crystal, symmetry, system, functional, remark, result
gaseous ZrCl4(NCMe), -, name: (acetonitrile)tetrachlorozirconium, binary-encounter-Bethe (BEB) theory on G0W0 levels//ωB97X-D3(BJ), not checked against measurements, "σ_ion (total, electron impact, 12 eV) 0.426 Å²; σ_ion (total, electron impact, 15 eV) 3.86 Å²; σ_ion (total, electron impact, 20 eV) 9.73 Å²; σ_ion (total, electron impact, 30 eV) 17.6 Å²; σ_ion (total, electron impact, 50 eV) 23.7 Å²; σ_ion (total, electron impact, 70 eV) 24.8 Å²"
cubic MgO, Fm-3m, "(B_{Mg}–V_{O}) defect complex, charge +3, atom: O with 1 B at 1.41 Å and 4 Mg at 2.18 to 2.26 Å, 1.4 Å from the defect", r2SCAN ΔSCF, such values missed their lab check, ΔBE(O 1s) vs. defect-free bulk 3.15 eV; initial-state contribution to the O 1s core-level shift relative to the perfect crystal 3.05 eV; ΔE_B(O 1s) due to final-state effects (vs. the pristine host) 0.10 eV
ligand-exchange reaction Mo(C3H5)(C5H5)(CO)2 + BCl3 → MoCl(C5H5)(CO)2 + BCl2CH2CHCH2 in the gas phase, -, -, r2SCAN-D4//ωB97X-D3(BJ), not checked against measurements, enthalpy of the singlet transition state for step 2 of 2 relative to the separated reactants at 298 K 41.4 kJ/mol
Si(001)/SiO2/HfO2 stack, -, Hf atom (bonded to 5 O at 1.98 to 2.25 Å; 2.0 Å from the defect's centre; 2.7 Å into the amorphous HfO2 from the SiO2/HfO2 interface nearest the channel's upper face) at an O vacancy (charge 0; 3.5 Å into the amorphous HfO2 from the SiO2/HfO2 interface nearest the channel's upper face) in a stack, PBEsol ΔSCF on HSE06 geometries, atoms' shifts narrowly missed their lab check; one small model of the interface; a final state kept from drawing electrons into an empty level; the frozen core made Hf's shifts 21% too large in test molecules, "hafnium 4f binding energy minus its average over the interior of the amorphous HfO2 lacking the defect -0.91 eV; initial-state (IS) core-level shift ΔE_IS of Hf 4f, with the mean binding energy inside the defect-free amorphous HfO2 taken as zero -0.54 eV; final-state contribution to the Hf 4f core-level shift relative to the mean line inside defect-free amorphous HfO2 -0.37 eV"
fourth transition state in the aqueous cleavage of the Si-O bond of SiF3-OAl(OH)2(H2O) (a cluster model of a silicate of Al) by water (helped by H3PO4), -, "3 further explicit waters, etchant at 1 mol/L, associative path; at this point: Si-O breaks", B3LYP-D4/C-PCM, -, d(Si–O) for the bond to the leaving group 2.402 Å; magnitude of the imaginary vibrational frequency 71 cm⁻¹
amorphous Si3N4 with 4.3 NH2 and 4.3 NH per nm², -, "band of the scissor of NH2 bonded to Si (4 modes per cell) at the reacting site after the step N-H* + SiMe3(NMe2) → N-SiMe3* + HNMe2, 1.2 nm² cell", rev-vdW-DF2, "not checked against measurements; one small patch, and a learned potential made the glass; the product may have lower forms", per-cell infrared absorption intensity for light polarized normal to the surface 60 km/mol
gaseous SeH(tBu), -, name: (tert-butyl)hydridoselenium, binary-encounter-Bethe (BEB) theory on G0W0 levels//ωB97X-D3(BJ), not checked against measurements, electron-impact ionisation rate coefficient for Maxwellian electrons at kT = 2 eV 6e-16 m³/s; electron-impact ionisation rate coefficient for Maxwellian electrons at kT = 3 eV 4.2e-15 m³/s; electron-impact ionisation rate coefficient for Maxwellian electrons at kT = 5 eV 2.5e-14 m³/s; electron-impact ionisation rate coefficient for Maxwellian electrons at kT = 10 eV 1.2e-13 m³/s
all-amorphous HfO2-on-SiO2 stack, -, O atom (bonded to 3 Hf at 1.99 to 2.07 Å; 3.7 Å from the defect's centre; 3.3 Å into the amorphous HfO2 from the other interface) at an O vacancy (charge 0; 5.5 Å into the amorphous HfO2 from the interface) in a stack, r2SCAN ΔSCF on HSE06 geometries, atoms' shifts narrowly missed their lab check; one small model of the interface, oxygen 1s binding energy minus its average over the interior of the amorphous HfO2 lacking the defect -0.39 eV